Computed values

compound	symmetry	case	theory	specific surface energy [J/m2]
ErZrRuIr	F-43m	(331) surface	r²SCAN	2.0
cubic Co₃Ni₁₂Ga (111)	Im3̄m	-	r²SCAN	2.1
trigonal Rb₂PbF₆ (011̄2)	P3̄m1	-	r²SCAN	0.2
trigonal TaBSe₃ (0001)	P3m1	-	r²SCAN+rVV10	0.3